At the HSE06 level, a two-dimensional crystal of PbAt2 (2L, θ = 0°, At aligned over a deeper At atom) shows a theoretical smallest direct gap of 2.541 eV.
According to PBEsol, LuTaN2 in P63/mmc has an energy of formation of -1.7 eV/atom.
At the r2SCAN level, SrMgNiPdSi2 in P2/c (2/2 superlattice) shows a density of 4.999 g/cm³, a mean distance to the nearest neighbour of 2.576 Å, a lattice constant a of 7.272 Å, a lattice constant b of 8.383 Å, a lattice constant c of 7.264 Å and a β of the conventional cell of 90.08 °.
At the r2SCAN level, Ru2CoNi2Al3 in R3m shows a density of states within about 0.4 eV of the Fermi level of 0.608 states/eV per atom, a spin polarisation near the Fermi level of -49.44 % and a largest spin moment on one atom of 1.991 μB.
According to HSE06, CsKCAs2 in C2/m (2/2 superlattice) has a hole mass (harmonic mean over directions) of 1.076 m_e.
At the PBEsol level, LaYAg2 in Fm-3m shows a volume of 25 Å³/atom.
According to r2SCAN, Y4Zn2MgAl in P4/mmm (1/1 superlattice) has a density of states within about 0.4 eV of the Fermi level of 0.686 states/eV per atom.
At the r2SCAN level, Hf4GaSn in Pbcm (2/2 superlattice) shows a mean distance from Ga to its 10 nearest neighbours of 2.823 Å.